DFT results

* dried non-crystalline SiO2 featuring exposed, strained Si sites and free OH groups at an areal density of 1.4 nm⁻², (tert-butyl)phosphine adsorbed, 1.45 nm² cell, gas at 10 Pa: transition-state theory on optB88-vdW//r²SCAN+rVV10 (remark: not checked against measurements; one patch of a glass that a learned potential made; the slab has a lower form) log10 of the equilibrium fractional coverage by the intact molecule, ignoring reactions (250 °C) -1.3
* amorphous HfO2 with 6.7 OH per nm², tetrakis(ethylmethylamido)hafnium adsorbed on a full inhibitor layer of bis(dimethylamino)dimethylsilane (bound by SiMe2(NMe2)2 + H* → SiC4H12N* + C2H7N; 1.7 per nm²), less one molecule per cell,, 1.19 nm² cell, gas at 10 Pa: transition-state theory on ωB97M-V//r²SCAN+rVV10 (remark: not checked against measurements; crowded by its periodic images; one patch of a glass that a learned potential made; with estimated vibrations) log10 of the equilibrium fractional coverage by the intact molecule, ignoring reactions (250 °C) -1.7
* Ru(0001) (clean surface), tetrakis(dimethylamido)hafnium adsorbed on a full inhibitor layer of acetylacetone (enol) (bound by Hacac → C5H7O2* + ½ H2; 2.5 per nm²), 1.57 nm² cell, gas at 10 Pa: transition-state theory on optB88-vdW//r²SCAN+rVV10 (remark: not checked against measurements; with estimated vibrations) log10 of the equilibrium fractional coverage by the intact molecule, ignoring reactions (250 °C) -4.9
* amorphous Si3N4 film surface with NH2 and NH site densities of 4.3 and 4.3 nm⁻², respectively, MoCl5 adsorbed on a full inhibitor layer of 2,2,6,6-tetramethyl-3,5-heptanedione (enol) (bound by Hthd + NH2* → C11H19O2* + NH3; 1.7 per nm²), less one molecule per cell,, 1.16 nm² cell, gas at 10 Pa: transition-state theory on HSE06-D3(BJ)//r²SCAN+rVV10 (remark: not checked against measurements; its electronic state is in doubt; one patch of a glass that a learned potential made; the adsorbed precursor is ionized, so this holds only at about one per cell; the reference layer relaxed to a lower form; the slab has a lower form; with estimated vibrations) log10 of the equilibrium fractional coverage by the intact molecule, ignoring reactions (400 °C) -5.5
* Mo(110) (clean surface), MoCl5 adsorbed on a full inhibitor layer of pivalic acid (bound by tBuCOOH → C5H9O* + O* + ½ H2; 2.6 per nm²), 1.54 nm² cell, gas at 10 Pa: transition-state theory on r²SCAN+rVV10 (remark: not checked against measurements; it binds more strongly between the inhibitors; the adsorbed precursor is ionized, so this holds only at about one per cell; with estimated vibrations) log10 of the equilibrium fractional coverage by the intact molecule, ignoring reactions (400 °C) -5.3
* bare TiN(100), trimethoxy(phenyl)silane adsorbed, 1.16 nm² cell, gas at 10 Pa: transition-state theory on optB88-vdW//r²SCAN+rVV10 (remark: not checked against measurements; crowded by its periodic images) log10 of the equilibrium fractional coverage by the intact molecule, ignoring reactions (250 °C) 0.0
* bare Cu(111), tetrakis(ethylmethylamido)hafnium adsorbed on a full inhibitor layer of acetylacetone (enol) (bound by Hacac → C5H7O2* + ½ H2; 2.7 per nm²), less one molecule per cell,, 1.48 nm² cell, gas at 10 Pa: transition-state theory on r²SCAN+rVV10 (remark: not checked against measurements; with estimated vibrations) log10 of the equilibrium fractional coverage by the intact molecule, ignoring reactions (250 °C) -6.2
* Cu native-oxide surrogate, Cu2O(100) with 5.6 bridging OH per square nanometer, bis(ethylcyclopentadienyl)ruthenium adsorbed on a full inhibitor layer of (dimethylamino)trimethylsilane (bound by SiMe3(NMe2) + H* → SiC3H9* + C2H7N; 2.8 per nm²), less one molecule per cell,, 1.43 nm² cell, gas at 10 Pa: transition-state theory on optB88-vdW//r²SCAN+rVV10 (remark: not checked against measurements; with estimated vibrations) log10 of the equilibrium fractional coverage by the intact molecule, ignoring reactions (250 °C) -4.9
* amorphous Al2O3 with 7.2×10¹⁴ OH/cm², tricarbonyl(cycloheptatriene)molybdenum adsorbed, 1.11 nm² cell, gas at 10 Pa: transition-state theory on ωB97M-V//r²SCAN+rVV10 (remark: not checked against measurements; one patch of a glass that a learned potential made; the slab has a lower form) log10 of the equilibrium fractional coverage by the intact molecule, ignoring reactions (250 °C) -4.6
* bare W(110), Mo(CO)6 adsorbed on a full inhibitor layer of N,N-dimethylaniline (bound by PhNMe2 → C8H10N* + ½ H2; 2.0 per nm²), 1.48 nm² cell, gas at 10 Pa: transition-state theory on rev-vdW-DF2//r²SCAN+rVV10 (remark: not checked against measurements; with estimated vibrations) log10 of the equilibrium fractional coverage by the intact molecule, ignoring reactions (250 °C) -11.7
* clean C54-TiSi2(001) surface, MoO2Cl2 adsorbed on a full inhibitor layer of butanal (bound by butanal → C4H7O* + H*; 3.8 per nm²), 1.57 nm² cell, gas at 10 Pa: transition-state theory on r²SCAN+rVV10 (remark: not checked against measurements; other bonds change too; the reference layer relaxed to a lower form; the slab has a lower form; with estimated vibrations) log10 of the equilibrium fractional coverage by the intact molecule, ignoring reactions (400 °C) -0.1
* wurtzite-type CoO(0001) surface with a bridging OH coverage of 5.7 nm⁻² (model of the native oxide of Co), bis(cyclopentadienyl)ruthenium adsorbed, 1.40 nm² cell, gas at 10 Pa: transition-state theory on HSE06-D3(BJ)//r²SCAN+rVV10 (remark: not checked against measurements) log10 of the equilibrium fractional coverage by the intact molecule, ignoring reactions (250 °C) -5.7
* a-MoO3 surface (4.1 OH nm⁻²) representing the native oxide of molybdenum, tris(acetylacetonato)ruthenium adsorbed, 1.46 nm² cell, gas at 10 Pa: transition-state theory on r²SCAN+rVV10 (remark: not checked against measurements; an electron probably moves on adsorption; one patch of a glass that a learned potential made; the adsorbed molecule is an ion) log10 of the equilibrium fractional coverage by the intact molecule, ignoring reactions (250 °C) -0.1